Simulation summary

Formula	Case	Theory	Remark	Result
clean CoSi2(111) surface with Si–Co–Si trilayer termination	surface Co atom (bonded to 6 Si, and to Cl and Ta of the adsorbate; 0.5 Å below the adsorbate-free surface's top heavy atom) beside reacted TaCl5 (split into Cl3Ta (on Co and Si), Cl (on Si) and Cl (on Co and Si)), θ = 0.91 nm⁻²	r2SCAN ΔSCF on r2SCAN+rVV10 geometries	its lab check passed, but had no case like this; other products may be lower	XPS chemical shift of Co 2p3/2 from the substrate component -0.27 eV; Co 2p3/2 initial-state shift vs. the substrate line -0.05 eV; ΔBE_final(Co 2p3/2) vs. substrate peak -0.22 eV
bare W(110) slab	surface W atom (bonded to 10 W, and to C of the adsorbate; level with the adsorbate-free surface's top heavy atom; one of 2 alike) beside intact adsorbed benzene, θ = 0.88 nm⁻²	PBEsol ΔSCF on r2SCAN+rVV10 geometries	its lab check passed, but had no case like this	BE(W 4f7/2) relative to the Fermi edge with single-line experimental calibration 31.18 eV; XPS chemical shift of W 4f7/2 from the substrate component -0.21 eV
PF3 adsorbed on Rh(111) precovered with 4.0 CO per nm²	1.01 nm² cell	optB88-vdW//rev-vdW-DF2	the same calculation in rev-vdW-DF2 missed its lab check on clean surfaces	adsorption energy E_ads (negative = bound) -1.83 eV; change in adsorption energy relative to the clean surface (positive = weaker binding) -0.02 eV
borophosphosilicate glass with a 3:2:14 molar ratio of boron to phosphorus to silicon (model composition Si28B6P4O75)	one HCl molecule, transition state at the bottleneck of one simulation cell, in a ring of 8 Si, 2 B, 1 P and 11 O atoms, centered 1.31 Å from the nearest atom of the unperturbed glass, shortest contact H–O 2.19 Å	r2SCAN+rVV10	the glass is a bond-switching model; for the intact gas, which may also react with the glass	atoms-in-molecules (AIM) net molecular charge 0.01 e; molecular bond distance d_mol 1.284 Å; maximum atomic displacement of the glass 1.77 Å; glass strain energy 1.20 eV
amorphous HfO2 with 6.7 OH groups/nm²	surface Hf atom (bonded to 6 O, and to Cl of the adsorbate; 3.3 Å below the adsorbate-free surface's top heavy atom) beside intact adsorbed AlCl3, θ = 0.84 nm⁻²	HSE06 ΔSCF on r2SCAN+rVV10 geometries	its lab check passed, but had no case like this; one small patch, and a learned potential made the glass; a bond of the surface opens; less sure for a transition metal in a compound	XPS chemical shift of Hf 4f7/2 from the substrate component 0.35 eV
Ru(0001) (clean surface)	reaction [CH3S]* + Ru(tmm)(CO)3 → [CH3S]Ru(tmm)(CO)2* + CO (Ru(tmm)(CO)3 = tricarbonyl(trimethylenemethane)ruthenium) at a full inhibitor layer of methanethiol (bound by MeSH → CH3S* + ½ H2; 6.3 per nm²), less one molecule per cell,, 1.57 nm² surface unit cell	rev-vdW-DF2//r2SCAN+rVV10	not checked against measurements; a spectator ligand has slipped on or left its metal; from a constrained structure, not a true saddle	transition-state energy relative to the separated reactants 0.09 eV; activation barrier from the adsorbed state 0.57 eV
decomposition of chemisorbed or physisorbed AlHF2 to surface-bound AlF2 and H on Al/Rh-terminated RhAl(110)	-	RPBE//rev-vdW-DF2	-	barrier height from the adsorbed reactant to the transition state 0.03 eV; E_TS relative to the gas-phase reactant -2.00 eV
solid Zn(tmeda)(C3H9SeSi)2 (C3H9SeSi has SMILES C[Si](C)(C)[Se-])	molecular crystal, space group P21/c, 4 formula units per primitive cell, an ordered model of a disordered crystal	PBE0-D4//rev-vdW-DF2	the same calculation in rev-vdW-DF2 missed its lab check on differences between like compounds	sublimation energy at 0 K without ZPE 129.1 kJ mol⁻¹; ΔH_sub(298 K) estimated as ΔE_static − 2RT 124.2 kJ mol⁻¹; D4 vdW part of the vibrationless sublimation energy 118.8 kJ mol⁻¹